Calculations on VNi2Pd in I4/mmm, tetragonal with r²SCAN yield an occupation n_3d per V atom of 3.9, a vanadium 3d band centre (filled states only, Fermi level at zero) of -2.31 eV, an occupation n_3d per Ni atom of 8.8, a nickel 3d band centre (filled states only, Fermi level at zero) of -1.91 eV, an occupation n_4d per Pd atom of 9.2 and a palladium 4d band centre (filled states only, Fermi level at zero) of -4.06 eV.
With r²SCAN, we obtain for CaAl2O(BO3)2 in R-3c, rhombohedral an ab-plane effective electron mass of 0.58 m₀ and an electron effective mass along c of 0.51 m₀.
Calculations on SrPdZn2Al in Imm2, orthorhombic with r²SCAN yield a hyperbolic spectral bandwidth Δ(ħω) of 0.00 eV and a mean imaginary dielectric constant ε₂ due to interband transitions at wavelengths of 800 to 2500 nm of 44.
With r²SCAN, we obtain for FeNb4S8 in P63/mmc an electric field gradient V_zz at Fe of -6.63 ×10²¹ V/m² and an asymmetry parameter of the electric field gradient at Fe of 0.05.
With r²SCAN, we obtain for La6RuIr2Pd in R3, rhombohedral an electric field gradient V_zz at Ru of -5.45 ×10²¹ V/m², an asymmetry parameter of the electric field gradient at Ru of 0.00, a magnitude of C_Q(Ru) of 60.7 MHz, a highest zero-field quadrupole resonance frequency of the Ru nuclei of 18.2 MHz, an electric field gradient V_zz at Pd of -6.98 ×10²¹ V/m² and an asymmetry parameter of the electric field gradient at Pd of 0.00.
Calculations on Y4Ru2Pd in R-3m, rhombohedral with r²SCAN yield a lightness in the CIE L*a*b* color space of 79, a color coordinate a* of 2, a colour coordinate b* of 6 and a CIELAB chroma C* of 6.
Calculations on Sc7Rh2Te2 in Imm2, orthorhombic with r²SCAN yield a mean imaginary dielectric constant ε₂ due to interband transitions at wavelengths of 800 to 2500 nm of 32.
Calculations on YSc3Ni2 in C2/m, monoclinic with r²SCAN yield a volume-normalized absorption cross section of a small nanosphere in water (400–700 nm) of 18 μm²/μm³ and a volume-normalized absorption cross section of a small nanosphere in water (700–1350 nm) of 6.3 μm²/μm³.
With r²SCAN, we obtain for Pr2Cu2Cd in C2/m, monoclinic an occupation n_5d per Pr atom of 2.5, a praseodymium 5d band centre (filled states only, Fermi level at zero) of -1.90 eV, an occupation n_3d per Cu atom of 9.7, a copper 3d band centre (filled states only, Fermi level at zero) of -3.32 eV, an occupation n_4d per Cd atom of 9.9 and a cadmium 4d band centre (filled states only, Fermi level at zero) of -8.89 eV.
Calculations on CaYGa2 in Amm2 with r²SCAN yield an E_f of -0.63 eV atom⁻¹.
With r²SCAN+rVV10, we obtain for Sc4Bi2SbTe in P2/m a volume-normalized absorption cross section of a small nanosphere in water (400–700 nm) of 12 μm²/μm³ and a volume-normalized absorption cross section of a small nanosphere in water (700–1350 nm) of 5.9 μm²/μm³.
With r²SCAN, we obtain for Li2GdHoF8 in I-4, tetragonal a total magnetic moment without the Ho 4f contribution of 7 μB per formula unit and a magnetisation without the holmium 4f contribution of 0.57 T.
Calculations on Sr2Fe(BO3)2 in C2/m, monoclinic with r²SCAN+U yield an average volume of strontium atoms by Bader partitioning of 15.8 Å^3, an average volume of iron atoms by Bader partitioning of 9.6 Å^3, an average volume of boron atoms by Bader partitioning of 1.6 Å^3 and an average volume of oxygen atoms by Bader partitioning of 13.9 Å^3.
Calculations on Li2CdNiF6 in R3, rhombohedral with r²SCAN+U yield a formation energy relative to the convex hull of 37 meV atom⁻¹ and a theoretical density of 4.51 g/cm3.
Calculations on CsKVS3 in C2/m, monoclinic with r²SCAN+rVV10 yield a magnetic moment per atom of 0.00 μB per atom.
Calculations on WO2(TeO3) in Cc, monoclinic with r²SCAN yield an avg. Bader charge (W) of 3.14 e, an avg. Bader charge (Te) of 2.53 e and an avg. Bader charge (O) of -1.14 e.
Calculations on Rb2OsOCl5 in I4mm, tetragonal with r²SCAN+rVV10 shifted to the HSE06 gap yield an ordinary refractive index at 589 nm of 1.91 and a refractive index along the c axis at 589 nm of 2.00.
With r²SCAN+rVV10, we obtain for Nb3SI3Cl4 in P3m1, trigonal a volume per atom of 26.2 Å³/atom.
Calculations on PtSiS in Pca21, orthorhombic with r²SCAN yield a K/μ of 1.72, a longitudinal sound velocity of 5.66 km/s, a transverse speed of sound of 3.24 km/s, a mean acoustic wave velocity of 3.60 km/s, a T_Debye of 422 K and a κ_min of 1.0 W/m-K.
Calculations on LaCoCuGe2 in I-4m2, tetragonal with r²SCAN yield an electric field gradient V_zz at La of 0.61 ×10²¹ V/m², an asymmetry parameter of the electric field gradient at La of 0.00, a magnitude of C_Q(La) of 3.06 MHz, a highest zero-field quadrupole resonance frequency of the La nuclei of 0.656 MHz, an electric field gradient V_zz at Co of -3.02 ×10²¹ V/m² and an asymmetry parameter of the electric field gradient at Co of 0.00.
Calculations on Cs6AuCl5 in C2/m, monoclinic with r²SCAN+rVV10 yield an effective mass of electrons along the crystallographic b axis of 1.4 m₀, an electron eff. mass (3° off the (100) normal) of 1.6 m₀ and an effective electron mass at 3° to the c direction of 1.8 m₀.
Calculations on RbBiCuBr6 in P1, triclinic with r²SCAN+rVV10 shifted to the HSE06 gap yield a theoretical optical absorption onset relative to E_g of 0.04 eV, a photon energy hν at the 10 per micron onset of direct absorption of 4.43 eV, a linear absorption coefficient (direct transitions, 589 nm) of 1.1 per μm and a photovoltaic efficiency limit of a 0.5 μm film from direct optical transitions of 23.6 %.
With r²SCAN+rVV10, we obtain for CuTeSe3 in P-1, triclinic a ρ × λ (worst axis) of 147 ×10⁻¹⁶ Ω m².
With r²SCAN, we obtain for Ti3In2Al in P4/mmm, tetragonal a mean imaginary dielectric constant ε₂ due to interband transitions at wavelengths of 800 to 2500 nm of 33.
With r²SCAN+rVV10, we obtain for mercurous hydride in Fddd, orthorhombic a smallest hydrogen–hydrogen separation d_min of 0.75 Å and a smallest mercury–mercury separation d_min of 3.23 Å.
With r²SCAN, we obtain for HoRhIn in P-62m, hexagonal a reflectivity at 450 nm of 53 %, a reflectivity at 550 nm of 46 %, a reflectivity at 633 nm of 47 % and a reflectivity at 650 nm of 48 %.
Calculations on ScTa4B6 in Cmmm, orthorhombic with r²SCAN yield a ρ × λ (worst axis) of 34.8 ×10⁻¹⁶ Ω m².
With r²SCAN+rVV10, we obtain for strontium monofluoride in P4/nmm, tetragonal an electric field gradient V_zz at Sr of -3.05 ×10²¹ V/m², an asymmetry parameter of the electric field gradient at Sr of 0.00, a magnitude of C_Q(Sr) of 22.5 MHz, a highest zero-field quadrupole resonance frequency of the Sr nuclei of 3.75 MHz, an electric field gradient V_zz at F of 0.33 ×10²¹ V/m² and an asymmetry parameter of the electric field gradient at F of 0.00.
Calculations on Na2MnTe2 in Ibam, orthorhombic with r²SCAN+rVV10 yield an avg. Bader charge (Na) of 0.85 e, an avg. Bader charge (Mn) of 0.82 e and an avg. Bader charge (Te) of -1.26 e.
Calculations on MgInBi in Pnma, orthorhombic with r²SCAN+rVV10 yield an occupation n_5s per In atom of 1.7, an indium 5s band centre (filled states only, Fermi level at zero) of -4.56 eV, an occupation n_5p per In atom of 1.7, an occupation n_6s per Bi atom of 1.8, a bismuth 6s band centre (filled states only, Fermi level at zero) of -11.24 eV and an occupation n_6p per Bi atom of 4.0.
Calculations on BaSr2Mg2Ga2 in R-3m, rhombohedral with r²SCAN yield a partial DOS of Ba 5d states at E_F per eV and Ba atom of 0.42, a partial DOS of Sr 4d states at E_F per eV and Sr atom of 0.67, a partial DOS of Ga 4s states at E_F per eV and Ga atom of 0.012 and a partial DOS of Ga 4p states at E_F per eV and Ga atom of 0.62.
Calculations on Ti3Te4 in P63/m, hexagonal with r²SCAN+rVV10 yield a DOS at E_F of 0.42 per eV per atom.